Computed values

compound & symmetry & case & functional & remark & result \\
\hline
β-LiSn & I41/amd & neutral Sn vacancy (site 2 of 2), 24-atom cell & DFT (LDA) & - & DOS within ~0.4 eV of EF 0.281 states/eV per atom \\
K2HOBr (010) & P2_1/m & 6.3 Å thin film & DFT-PBEsol & - & surface energy γ 0.28 J m⁻² \\
Sn3PtS7Se & Cm & tin-site indium (next to 6 S), 1 out of 6 & DFT (LDA) & doubtful: it includes the strain energy of another functional's geometry & substitutional energy 0.71 eV \\
Sr2MnO3Cl & P4/nmm & (100) surface, 5.8 Å film & DFT (LDA) & - & largest on-site spin moment 3.578 μ_B \\
AlB3PSb2As & Pm & - & DFT (r2SCAN) & - & DOS within ~0.4 eV of EF 0.050 states/eV per atom \\
Pd5Ag2 & C2/c & Pb substituting for Ag, 12.5% Pb & hybrid DFT (HSE06) & - & DOS within ~0.4 eV of EF 0.786 states/eV per atom \\
Y4ZnC2Bi & P-6m2 & - & DFT (r2SCAN) & - & DOS within ~0.2 eV of EF 0.720 states/eV per atom \\
SbGaSe2Te & - & selenium-site arsenic (2-fold site) in a sheet, 1 out of 8 & TASK & doubtful: the cells may differ in a second way, such as a distortion that only some of them made, so their differences needn't come from the stated change & calculated largest energy gap near the Fermi level 1.271 eV \\
TaRh2 & Cmmm & - & DFT (r2SCAN) & - & atomic volume 14.9 Å^3/atom \\
Pt8In (001) & I4/mmm & 3.9 Å thin film & DFT (r2SCAN) & - & WF 5.51 eV \\
Ga14PbAl10N25 & P1 & - & hybrid DFT (HSE06) & - & lattice parameter a 7.753 Å; cell length b 9.496 Å; c 9.508 Å \\
GeSi2 & P2_1/m & neutral germanium vacancy defect (next to 2 Ge and 2 Si), 48-atom host supercell & hybrid DFT (HSE06) & doubtful & total spin magnetic moment of the cell 0.250 μ_B; largest on-site spin moment 0.046 μ_B \\